DFT results

At the the Boltzmann equation for a metal (r²SCAN, scaled by Ziman's formula, with PBEsol's spin-orbit correction) level, Pt3InGa2 in P6/mmm (spin-orbit: if heavy) shows a phonon-limited resistivity at 77 K from the Ziman formula (r2SCAN, including any spin-orbit correction) of 3.40 μΩ cm.